Calculated properties

perovskite-phase SrTiO3 with Pb occupying 1 of the Sr sites in 8 formula units, stress-free, space group R3
functional: DFT (PBEsol)
remark: not checked against measurements
softest optical mode frequency at Γ (40 atoms per cell, LO-TO splitting not included): 41 cm⁻¹
highest long-wavelength optical phonon frequency (40-atom cell, no longitudinal-transverse splitting): 818 cm⁻¹

perovskite BaZrO3 with 1 Na for Ba and 1 F for O in 8 formula units, lowest arrangement found, stress-free, space group Amm2
functional: DFT (PBEsol)
remark: not checked against measurements; its symmetry isn't settled
softest optical mode frequency at Γ (40 atoms per cell, LO-TO splitting not included): 18 cm⁻¹
highest long-wavelength optical phonon frequency (40-atom cell, no longitudinal-transverse splitting): 796 cm⁻¹

(Sr, Ta) co-doped rutile TiO2 with 1 Sr and 2 Ta on Ti sites in 16 formula units, stress-free P1 structure, lowest-energy arrangement identified
functional: DFT (PBEsol)
remark: not checked against measurements; the rutile cell can't hold a distortion that may lower it
softest optical mode frequency at Γ (48 atoms per cell, LO-TO splitting not included): 46 cm⁻¹
highest long-wavelength optical phonon frequency (48-atom cell, no longitudinal-transverse splitting): 846 cm⁻¹

rutile TiO2 with 2 Ga for Ti and 1 Mo for Ti in 16 formula units, lowest arrangement found, stress-free, space group Cm
functional: DFT (PBEsol)
remark: not checked against measurements
softest optical mode frequency at Γ (48 atoms per cell, LO-TO splitting not included): 48 cm⁻¹
highest long-wavelength optical phonon frequency (48-atom cell, no longitudinal-transverse splitting): 835 cm⁻¹

rutile TiO2 with 3 P for Ti and 1 Li for Ti in 16 formula units, lowest arrangement found, stress-free, space group P1
functional: DFT (PBEsol)
remark: not checked against measurements; the rutile cell can't hold a distortion that may lower it
softest optical mode frequency at Γ (48 atoms per cell, LO-TO splitting not included): 82 cm⁻¹
highest long-wavelength optical phonon frequency (48-atom cell, no longitudinal-transverse splitting): 1086 cm⁻¹

perovskite-structured NaTaO3, epitaxial (111) film, +2% in-plane biaxial strain, P21/c symmetry
functional: DFT (PBEsol)
remark: not checked against measurements
softest optical mode frequency at Γ (20 atoms per cell, LO-TO splitting not included): 45 cm⁻¹
highest long-wavelength optical phonon frequency (20-atom cell, no longitudinal-transverse splitting): 922 cm⁻¹

perovskite-structured KTaO3, epitaxial (111) film, -2% in-plane biaxial strain, R-3m symmetry
functional: DFT (PBEsol)
remark: not checked against measurements
softest optical mode frequency at Γ (20 atoms per cell, LO-TO splitting not included): 64 cm⁻¹
highest long-wavelength optical phonon frequency (20-atom cell, no longitudinal-transverse splitting): 956 cm⁻¹

perovskite-structured GdScO3, epitaxial (110) film, in-plane biaxial strain of -2%, orthorhombic Pnma
functional: DFT (PBEsol)
remark: not checked against measurements
softest optical mode frequency at Γ (20 atoms per cell, LO-TO splitting not included): 80 cm⁻¹
highest long-wavelength optical phonon frequency (20-atom cell, no longitudinal-transverse splitting): 666 cm⁻¹